Simulation summary

DFT-r2SCAN gives D022 VAl$_{3}$ in I4/mmm (+1% biaxial strain in the (110) plane, other dimensions held) an average DOS within approximately ±0.2 eV of the Fermi level of 0.218 states/eV per atom, an average band velocity magnitude at E$_{F}$ of 2.025 10⁵ m/s, a strain energy of 3.135 meV/atom and a direction-averaged in-plane stress σ$_{ip}$ (positive for tension) of 3.382 GPa.

DFT-PBEsol predicts that Ru$_{3}$Cu$_{2}$Ag in P3m1 has an average DOS within approximately ±0.2 eV of the Fermi level of 1.042 states/eV per atom, a spin polarization near the Fermi level of -1.10 %, a Voigt–Reuss–Hill shear modulus of 88.30 GPa, a Hill Young's modulus E$_{H}$ of 233.7 GPa, an elastic tensor component C$_{11}$ of 399.9 GPa and an elastic tensor component C$_{12}$ of 189.8 GPa.

In experiments on VC0.5 (alloy, orthorhombic, Pbcn), the band gap is 0 eV (a metal, no gap). r²SCAN+SOC gives ε-Fe2N-type V$_{2}$C a computed VBM–CBM gap of 0.00 eV.

DFT-r2SCAN gives ordered In$_{0.5}$Ga$_{0.5}$Sb$_{0.75}$As$_{0.25}$ in P3m1 a softest optical mode frequency at q = 0 (negative if unstable) of 31.69 cm-1.

DFT-PBEsol predicts that Zn$_{6}$HgS$_{6}$Se in R3m (remark: without LO-TO splitting) has a maximum zone-center phonon frequency (no LO-TO splitting) of 335 cm-1.

evGW0@PBEsol gives LaPbSbO$_{6}$ in P312 (at 20 GPa) a computed VBM–CBM gap of 4.30 eV.

SOGGA predicts that Nb$_{3}$B$_{2}$ in P4/mbm has an average DOS within approximately ±0.2 eV of the Fermi level of 0.286 states/eV per atom.

r²SCAN+D3(BJ) gives BiSeCl in P6$_{3}$mc (remark: without LO-TO splitting) a maximum zone-center phonon frequency (no LO-TO splitting) of 215 cm-1.